DFT results

HfZn (Pm-3m) / optB88-vdW / v_L (polycrystal) 3.947 km s⁻¹ / transverse sound velocity v_t of the polycrystalline aggregate 2.007 km s⁻¹ / Debye temperature Θ_D from the average sound velocity 255.4 K
B1 scandium nitride / PET-OMat-S (machine-learned potential) / v_L (polycrystal) 9.698 km s⁻¹ / transverse sound velocity v_t of the polycrystalline aggregate 5.993 km s⁻¹ / Debye temperature Θ_D from the average sound velocity 871.1 K; vs experimental value: Debye temperature 721 K